Simulation summary

Compound	Symmetry	Functional	Formation energy from the elements [eV atom⁻¹]
tetragonal Ag2Au9Ga	P4/mmm, #123	DFT (r2SCAN)	0.0
monoclinic AgIn6Sn3	P2_1/m, #11	DFT (r2SCAN)	0.1